Calculated properties

Formula, Symmetry, System, Functional, Remark, Result, lab value
MnSr2O3Cl, "P4/nmm, no. 129", ferromagnetic (100) planes stacked antiferromagnetically, PBEsol, doubtful, density of states within about 0.4 eV of the Fermi level 0.177 states/eV per atom, -
FeSi-type OsSi, "P2_13, no. 198", under biaxial strain of -1% in the (111) plane, B3LYP, -, calculated band gap 1.5 eV, "unstrained OsSi (cubic, P213): band gap 0.34 eV"
LiNa5Se6, "P-62m, no. 189", under an applied pressure of 4.5 GPa, optB86b-vdW, "doubtful: the k-mesh, or the interpolation on it, may be too coarse", density of states within about 0.4 eV of the Fermi level 0.295 states/eV per atom, -
HfTi3Si4, Pmc21, -, r2SCAN, -, density 5.874 g/cm³; mean distance to the nearest neighbour 2.495 Å; lattice constant a 3.670 Å; lattice constant b 10.11 Å; lattice constant c 6.619 Å, -